First-principles data

According to r2SCAN with a full core hole, an O atom (neighbours Ga at 1.83 Å (which has 4 O), Zn at 1.98 Å (5 O), In at 2.04 Å (5 O)) in amorphous InGaZnO4 (a-InGaZnO4) (pristine, quenched model 3, 1 eV broadening, energies calibrated against the measured ZnO peak) (remark: such values missed their lab check; a learned potential made the glass) has an oxygen K-edge photoabsorption onset (defined by σ reaching 0.25 Mb) of 531.66 eV, an intensity-weighted mean energy of the O K-edge absorption (528–548 eV) of 538.50 eV, a photon energy of the 1st of 4 absorption maxima at the oxygen K edge of 533.7 eV, an O K-edge NEXAFS peak energy (2nd peak out of 4) of 535.2 eV, an O K-edge XANES peak position (peak 3 of 4) of 538.1 eV and an oxygen K-edge absorption peak energy (4th of 4 peaks) of 544.2 eV.